First-principles data

| Formula | Case | Theory | Work function (1.0 per nm²) [eV] | Mean Bader charge per adsorbate (1.0 per nm²) [e] | Work function (4.0 per nm²) [eV] | Mean Bader charge per adsorbate (4.0 per nm²) [e] | Work function (5.9 per nm²) [eV] | Mean Bader charge per adsorbate (5.9 per nm²) [e] |
|---|---|---|---|---|---|---|---|---|
| layer of P adatoms on the (110) surface of RhAl with mixed Al-Rh termination | 1.01 nm² of surface per periodic cell | rev-vdW-DF2 | 5.14 | -1.04 | 5.32 | -0.37 | 5.18 | -0.24 |